First-principles data

According to r²SCAN, ZnSiO3 (space group P2_1) has a largest squared coupling factor of the longitudinal thickness mode of 6.3 %, a maximum longitudinal piezoelectric strain coefficient of 8.0 pC/N, a piezoelectric coefficient e_33 along the direction of its maximum of 0.61 C m⁻², a maximum e31,f of 0.53 C m⁻², a highest longitudinal piezoelectric g constant of 143.7 mV m/N and a highest thin-film figure of merit for energy harvesting (e31,f²/ε) of 5.3 GPa.
At the PBEsol, with HSE06's band energies level, SnCaTe2 (space group P4/nmm) (carriers: holes) shows a hole mobility μ_h along the most favorable axis, calculated with full matrix elements of 790 cm²/(V s), a μ_p in the basal plane of a uniaxial (tetragonal, trigonal or hexagonal) crystal of 790 cm²/(V s), a μ_p ∥ c (uniaxial crystal) of 16 cm²/(V s), a product of the hole mobility and the 3/2 power of the relative DOS effective mass of 330 cm²/(V s), a hole momentum relaxation time of 27 fs and an abs(S) at n_h = 10¹⁸ cm⁻³ (same model) of 430 uV/K.